Calculated properties

[HSE06-D3(BJ)//r²SCAN+rVV10 with a ωB97M-V cluster correction] F/SiO2(0001) (α-quartz, F coverage 9.7 nm⁻²), etch step (*O)2SiF2 + CH3F(g) → (*O)SiF3 + *OCH3 (CH3F breaking the Si-O back bond), simulation box with 1.44 nm² in-plane area (remark: r2SCAN+rVV10 missed its lab check on barriers): activation barrier (from the adsorbed state) = 2.91 eV, transition-state energy (relative to the separated reactants) = 2.71 eV, reverse barrier = 2.23 eV, overall barrier (largest rise from any state to a later one) = 2.91 eV
[HSE06-D3(BJ)//r²SCAN+rVV10 with a ωB97M-V cluster correction] otherwise H-covered Si(001)-2×1 with rebonded SB steps, reaction GeCl2(g) → GeCl2* (addition to dangling bonds; the Ge atom bridges the two sites) at the two atoms of the upper terrace's last dimer (bare Si and bare Si), 4.73 nm² cell (remark: r2SCAN+rVV10 missed its lab check on barriers; a lower path may exist): activation barrier (from the adsorbed state) = 0.35 eV, transition-state energy (relative to the separated reactants) = -1.02 eV, reverse barrier = 0.69 eV